First-principles data

Formula, Symmetry, Case, Method, Remark, Result
Ru2Al3(001) slab, "I4/mmm, No. 139", film 21.5 angstroms in thickness, PBE, -, vacuum work function 3.3 eV
YScF6, "Fm-3m, No. 225", -, PBE, doubtful: it includes the strain energy of another functional's geometry, ΔE_f -4.1 eV per atom
ordered Ge1.5Si1.5N4, "R3, No. 146", "neutral Si vacancy defect (Vac_Si), 28-atom supercell, elemental reference states", PBE, -, E_f 9.6 eV
SnPtS2Se2, "P2/m, No. 10", "sheet, 2L", LDA, -, VBM depth below vacuum 5.7 eV
HfNbN2, "P-3m1, No. 164", "neutral Nb vacancy defect (Vac_Nb), 32-atom supercell, elemental reference states", LDA, -, E_f 3.1 eV
LaLu5Sc2O12, "Cm, No. 8", -, PBEsol, doubtful, direction-averaged hole mass m_h (harmonic mean) 2.313 m_e
MgCdSSe, "Pmm2, No. 25", "neutral Mg on the Cd site (Mg_Cd), 32-atom supercell, elemental reference states", PET-OMAD-S (machine-learned potential), -, E_f -1.4 eV
ZrSb(001) slab, "P2_13, No. 198", film 11.2 angstroms in thickness, BLYP, doubtful: it includes the strain energy of another functional's geometry, specific surface energy 0.6 J m-2
Ga2AlAs2Sb(11-20) slab, "P3m1, No. 156", film 6.3 angstroms in thickness, PBE, -, specific surface energy 0.6 J m-2
SnGe4STe4, "Cm, No. 8", -, PBE, -, length of lattice vector a 7.688 Å; lattice parameter b 4.203 Å; lattice constant c 17.23 Å
ZrTi2SnTe8, "P2/m, No. 10", "sheet, 3L", r2SCAN, -, DOS near E_F (about ±0.2 eV) 0.379 states/eV per atom
ordered In0.5Ga0.5As, "Cm, No. 8", -, r2SCAN, -, average distance between In and its 4 nearest neighbours 2.610 Å
InGa2Se3, Cm, "sheet, 2 layers", LDA, doubtful, VBM depth below vacuum 5.6 eV
ZrTa3C4, P21/m, "neutral Ta vacancy (site 2 of 3), 32-atom cell", r2SCAN, -, DOS near E_F (about ±0.4 eV) 0.228 states/eV per atom
CdZnO2, R3m, "P substituting for O (next to 1 Cd and 3 Zn), 25% P", PBE, -, length of lattice vector a 3.504 Å; lattice constant c 18.48 Å; mean dopant–neighbour distance over the 4 closest atoms 2.416 Å; lattice volume change on a per-atom basis 12.11 %
LaRhGe3, "I4mm, No. 107", -, PBE, -, DOS near E_F (about ±0.2 eV) 0.341 states/eV per atom
HfTiB4, Immm, -, RPBE, doubtful: it includes the strain energy of another functional's geometry, ΔE_f -1.0 eV per atom
ordered InAs0.5Sb0.5, "P3m1, No. 156", -, PBE, -, length of lattice vector a 4.511 Å; lattice constant c 7.423 Å; ρ 5.412 g/cm³; ⟨d_NN⟩ 2.725 Å; smallest interatomic separation 2.680 Å
breithauptite (NiSb), "P6_3/mmc, No. 194", "(10-10) surface, film 10.3 angstroms in thickness", LDA, -, DOS near E_F (about ±0.2 eV) 0.637 states/eV per atom
CsRbSnCl6, "F-43m, No. 216", -, LDA, doubtful: the result may have an error that comes from the set-up or the analysis, calculated maximum gap around the Fermi energy 2.560 eV
YAl2N3(100) slab, "P2_1/m, No. 11", film 11.1 angstroms in thickness, PBE, -, VBM depth below vacuum 2.9 eV
GeAsSe, Pnna, -, PET-OMAD-S+D3(BJ) (machine-learned potential), -, ΔE_f -0.1 eV per atom
Mg3Zn5O8, Amm2, -, LDA, -, length of lattice vector a 3.200 Å; lattice parameter b 12.76 Å; lattice constant c 8.976 Å
NbW, Cmmm, "(100) surface, 9.6 Å film", SevenNet-0 (machine-learned potential), -, specific surface energy 3.2 J m-2